bixbyite In2O3 [No. 206], Be incorporated on the In sublattice (Be_In), C2-symmetric In site, charge +3, Be relaxed off the site / r2SCAN / displacement of Be from the lattice site 0.88 Å